crystal; case; method; remark; longest Ti–Br bond in the adsorbed species [angstrom]
TiBr₄/C54-TiSi₂(111) (Si termination, Br precoverage 8.8 nm⁻²); 1.36 nm² cell; rev-vdW-DF2; "the surface itself rearranges; it may split as it lands; the layer has a lower arrangement that the search missed; the search may have missed a lower arrangement of the layer; may include a further rebuilding of the surface; the layer is metastable"; 2.34